Formula; System; Method; Remark; 200 °C forward rate constant, log10(k/s⁻¹); 300 °C forward rate constant, log10(k/s⁻¹); 400 °C forward rate constant, log10(k/s⁻¹); log10 of the site-normalized backward rate constant in s⁻¹ at unit coverages, 300 °C
HCOOH* → COOH* + H* on ethylbenzene-precovered Ru(0001) (1.3 molecules/nm²); 1.59 nm² cell, PhEt: ethylbenzene; harmonic transition-state theory on optB88-vdW//rev-vdW-DF2; the same calculation in rev-vdW-DF2 missed its lab check on clean surfaces' barriers; 9.6; 10.1; 10.4; 1.3
the reaction CH3C(CH)O* → CH3C(C)O* + H* on Mo(110); -; harmonic transition-state theory on r2SCAN+rVV10//rev-vdW-DF2; the same calculation in rev-vdW-DF2 missed its lab check on barriers; 6.2; 7.5; 8.3; 3.5